DFT results

According to r2SCAN meta-GGA, Y2Se (P-3m1) has a fraction of incident solar radiation absorbed by a flat surface of 58 %, a plasmonic figure of merit −ε′/ε″ at 633 nm of 0.00, a reflectance (633 nm) of 33 %, a visible light transmittance of a film 10 nm thick of 42 %, a difference in %R between polarizations (λ = 633 nm) of 4 points and an avg. imaginary dielectric constant from band-to-band transitions (800–2500 nm) of 21.3.

At the r2SCAN+rVV10 level, orthorhombic Y$_{2}$AsPo$_{5}$ (Amm2) shows a fraction of incident solar radiation absorbed by a flat surface of 42 %, a plasmonic figure of merit −ε′/ε″ at 633 nm of 0.62 and a reflectance (633 nm) of 59 %.

According to r2SCAN meta-GGA, tetragonal Ni$_{2}$ScSi$_{2}$ (I4/mmm) has a fraction of incident solar radiation absorbed by a flat surface of 42 %, a plasmonic figure of merit −ε′/ε″ at 633 nm of 0.08, a reflectance (633 nm) of 48 %, a difference in %R between polarizations (λ = 633 nm) of 11 points and an E$_{p}$,mid/E$_{p}$,max of the three principal plasma energies of 0.72.

According to r2SCAN+rVV10, orthorhombic Ir$_{2}$Ca$_{2}$Ge (Immm) has a fraction of incident solar radiation absorbed by a flat surface of 52 %, an E$_{p}$,mid/E$_{p}$,max of the three principal plasma energies of 0.79 and an average C$_{abs}$/V of a small sphere in water (λ = 400–700 nm) of 15.3 μm² per μm³.

At the r2SCAN meta-GGA level, monoclinic Ta$_{15}$HfO$_{35}$ (Pm) shows a fraction of incident solar radiation absorbed by a flat surface of 83 %, a plasmonic figure of merit −ε′/ε″ at 633 nm of 0.00, a reflectance (633 nm) of 16 %, a visible light transmittance of a film 10 nm thick of 81 %, a difference in %R between polarizations (λ = 633 nm) of 5 points and an E$_{p}$,mid/E$_{p}$,max of the three principal plasma energies of 0.93.

According to r2SCAN meta-GGA, rhombohedral Mo$_{6}$InS$_{8}$ (R-3) has a fraction of incident solar radiation absorbed by a flat surface of 57 %, a visible light transmittance of a film 200 nm thick of 0.0 %, an E$_{p}$,mid/E$_{p}$,max of the three principal plasma energies of 0.73, a reflectance (555 nm) of 41 %, a plasmonic figure of merit −ε′/ε″ at 555 nm of 0.00 and a difference in %R between polarizations (λ = 555 nm) of 1 points.

According to r2SCAN meta-GGA, cubic Hg$_{2}$MgCa (Fm-3m) has a fraction of incident solar radiation absorbed by a flat surface of 17 %, a plasmonic figure of merit −ε′/ε″ at 555 nm of 2.89, a reflectance (555 nm) of 84 %, a visible light transmittance of a film 10 nm thick of 46 %, a difference in %R between polarizations (λ = 555 nm) of 0 points and an E$_{p}$,mid/E$_{p}$,max of the three principal plasma energies of 1.

According to r2SCAN meta-GGA, hexagonal GaLi$_{3}$ (P6$_{3}$/mmc) has a fraction of incident solar radiation absorbed by a flat surface of 19 %, a plasmonic figure of merit −ε′/ε″ at 300 nm of 0.90, a reflectance (300 nm) of 65 % and a visible light transmittance of a film 10 nm thick of 38 %.